DFT results

Compound & System & Theory & Remark & Base-10 logarithm of the gas pressure in bar at 25 °C & Base-10 logarithm of the gas pressure in bar at 100 °C & Base-10 logarithm of the gas pressure in bar at 400 °C \\
\hline
one bromine atom introduced into the amorphous TaN structure & mean over cells, most stable site half filled in equilibrium with ideal Br2 gas & PBEsol on rescaled r²SCAN geometries & not checked against measurements; a site's energy may be too low, if the glass itself settled; a most stable site has a host atom moved to another place, and a lower one may have been missed; a cell of the glass isn't fully settled; a learned potential made the glass & 7.4 & 7.8 & 8.5 \\
one fluorine atom introduced into the amorphous Ta2N structure & mean over cells, most stable site half filled in equilibrium with ideal F2 gas & PBEsol on rescaled r²SCAN geometries & not checked against measurements; a cell of the glass isn't fully settled; a most stable site has a host atom moved to another place, and a lower one may have been missed; a site's energy may be too low, if the glass itself settled; a learned potential made the glass & -113.5 & -89.0 & -45.6 \\